Within HSE06 hybrid DFT, BaAuIn2Ge [I4mm, no. 107] is found to have a lowest q = 0 optical phonon frequency ν_opt (minus sign if imaginary) of 57.97 cm⁻¹.

Ta5Pt2 [I4/mmm, no. 139] was studied in HSE06 hybrid DFT, where its electronic density of states near the Fermi level (within about 0.2 eV) equals 0.642 states/eV per atom.

Pb3SnSeTe3 [P4/mmm, no. 123] (+3% isotropic strain within the (001) plane) was studied in GAM, where its total energy per atom referenced to zero strain equals 15.15 meV per atom and its average in-plane normal stress (+ tensile, − compressive) equals 2.124 GPa.

Within r2SCAN meta-GGA, Cu2MnSbS4 [I-42m, no. 121] is found to have a ΔH_f of -0.5 eV atom⁻¹.

Within DFT (PBEsol), Ca2AsH [P-3m1, no. 164] is found to have an electron effective mass m* of 0.67 m0.

Within BEEF-vdW, TiRh2 [Cmmm, no. 65] (+0.5% isotropic strain within the (001) plane) is found to have an electronic density of states near the Fermi level (within about 0.2 eV) of 0.734 states/eV per atom, a total energy per atom referenced to zero strain of 0.541 meV per atom and an average in-plane normal stress (+ tensile, − compressive) of 1.411 GPa.

YIn2AlN4 [I-4, no. 82] (keeping the ScIn2AlN4 lattice) was studied in CAM-B3LYP, where its computed electronic band gap equals 5.5 eV.

Within rVV10, TiPt4Al3 [I4/mmm, no. 139] (keeping the TiRu4Al3 lattice) is found to have an electronic density of states near the Fermi level (within about 0.2 eV) of 0.453 states/eV per atom.

Within r2SCAN meta-GGA, PdAgO2 [Pmmm] (remark: without LO-TO splitting) is found to have a highest Γ-point phonon frequency of 545 cm⁻¹.

Sn2GeSi5 [P3m1, no. 156] (+0.8% isotropic strain within the (0001) plane) was studied in TPSS, where its electronic density of states near the Fermi level (within about 0.2 eV) equals 0.079 states/eV per atom, its total energy per atom referenced to zero strain equals 1.415 meV per atom and its average in-plane normal stress (+ tensile, − compressive) equals 1.229 GPa.

Within r2SCAN meta-GGA, tetragonal TlInTe2 [I4/mcm] (remark: without LO-TO splitting) is found to have a highest Γ-point phonon frequency of 186 cm⁻¹.

MgCd2S2Se [I-4m2, no. 119] (keeping the MgZn2S2Se lattice) was studied in DFT (PBEsol), where its average nearest-neighbour interatomic distance equals 2.375 Å and its avg. NN distance at the Cd site (4 neighbors) equals 2.452 Å.

CaLa2Al2 [Cmmm, no. 65] was studied in PET-MAD-S 1.6 (machine-learned potential), where its lowest q = 0 optical phonon frequency ν_opt (minus sign if imaginary) equals 80.64 cm⁻¹.

rock salt hafnium(IV) carbide (+1.5% [110] uniaxial strain, lateral dimensions fixed) was studied in HSE06 hybrid DFT, where its lowest q = 0 optical phonon frequency ν_opt (minus sign if imaginary) equals 395.1 cm⁻¹.

SrLaPSe [R3m, no. 160] was studied in r2SCAN meta-GGA, where its lowest q = 0 optical phonon frequency ν_opt (minus sign if imaginary) equals 93.91 cm⁻¹, its average ε_∞ equals 7.285 and its mean long-wavelength refractive index equals 2.699.

Ba2TiTaO6 [Fm-3m, no. 225] was studied in DFT (PBEsol) (remark: without LO-TO splitting), where its highest Γ-point phonon frequency equals 743 cm⁻¹.

Nb2Pb [I4/mmm, no. 139] was studied in r2SCAN meta-GGA, where its mean atomic volume equals 20 Å³/atom.

Within PET-OMat-S (machine-learned potential), BaSrPdAg [Amm2, no. 38] (-1% isotropic strain within the (001) plane) is found to have a mean atomic volume of 32 Å³/atom.

Within r2SCAN+D3(BJ), LaInSeS [Pm, no. 6] is found to have an orientationally averaged effective hole mass (harmonic average) of 0.431 m0.

Within DFT (PBEsol), Hf2SiGeO8 [C222, no. 21] is found to have a lowest q = 0 optical phonon frequency ν_opt (minus sign if imaginary) of 98.01 cm⁻¹, an average ε_∞ of 4.099 and a mean long-wavelength refractive index of 2.025.

CaAgP [P6_3/mmc, no. 194] was studied in PBEsol+D3(BJ) (remark: doubtful: the gap is so narrow that the bands may be crossed or inverted), where its computed electronic band gap equals 0.0 eV.

AgAlIn2 [Amm2, no. 38] was studied in HSE06 hybrid DFT (remark: doubtful: the k-mesh, or the interpolation on it, may be too coarse), where its electronic density of states near the Fermi level (within about 0.2 eV) equals 0.342 states/eV per atom and its mean Fermi speed equals 11.58 10⁵ m/s.

Within HSE12s, Au7Sn [Fm-3m, no. 225] is found to have a bulk modulus B_0 of 128 GPa.

Within PET-OMAD-S (machine-learned potential), V [Im-3m] (+1.5% uniaxial strain along [111], other dimensions held) is found to have a total energy per atom referenced to zero strain of 1.397 meV per atom and an applied uniaxial stress (σ > 0 for tension) of 2.285 GPa.

Within r2SCAN+D3(BJ)-ATM, K2LiAlH6 [Fm-3m, no. 225] is found to have a mean atomic volume of 11 Å³/atom.

Within MACE-MPA-0 (machine-learned potential), Hf2PtAu [Cmmm] is found to have a mean atomic volume of 19 Å³/atom.

Within SG4, Rb2InBi [Cmcm, no. 63] is found to have a mean atomic volume of 40 Å³/atom.

Within r2SCAN meta-GGA, HfMo2N2 [Immm] (on the lattice of HfTi2N2) is found to have an electronic density of states near the Fermi level (within about 0.2 eV) of 0.415 states/eV per atom, a direction-averaged Drude plasma frequency of 3.693 eV and a ρ_0λ averaged over transport directions of 15.37 10⁻¹⁶ Ω m².

TiPt4Al [Cmmm, no. 65] (+2% isotropic strain within the (001) plane) was studied in PBEsol+DMFT, where its largest long-lived d-shell local moment in the paramagnetic state equals 0.090 Bohr magnetons, its instantaneous d-shell moment (maximum over sites) equals 1.531 Bohr magnetons and its quasiparticle mass renormalisation equals 1.044.

Within PET-OMat-S (machine-learned potential), WMo3N4 [P3m1, no. 156] is found to have a C44 of 42.00 GPa, a Poisson's ratio (Voigt–Reuss–Hill average) of 0.398, a longitudinal wave velocity of the polycrystalline aggregate of 6.113 km/s, a polycrystalline shear wave velocity of 2.518 km/s and an elastic Debye temperature θ_D of 372.4 K.

Ba3SrO8 [Immm] was studied in DFT (PBEsol), where its orientationally averaged effective hole mass (harmonic average) equals 2.685 m0 and its maximum phonon frequency at Γ (simulation cell) equals 922.2 cm⁻¹.

Mg2PtO4 [Cmmm, no. 65] was studied in MACE-MPA-0 (machine-learned potential), where its lowest q = 0 optical phonon frequency ν_opt (minus sign if imaginary) equals 127.1 cm⁻¹.